First-principles data

compound; system; method; remark; shortest C–H bond [Å]; longest C–H bond [Å]; C–N bond length [Å]; vertical position with respect to the top non-H surface atom prior to adsorption [Å]
hydroxylated α-Al2O3 (0001) facet with bridge-bonded OH at a surface concentration of 15.3/nm²; "C atom (in C2H7NSi; bonded to 3 H and N; one of 2 alike) of the adsorbed product of the step O-H* + O-SiH(NMe2)2* → (O)2SiH(NMe2)* + HNMe2 (earlier: SiH(NMe2)3 binds at O-H and loses NMe2 as HNMe2), coverage 0.73 × 10¹⁴ cm⁻²"; r2SCAN+rVV10; the product may have lower forms; 1.09; 1.10; 1.46; 2.9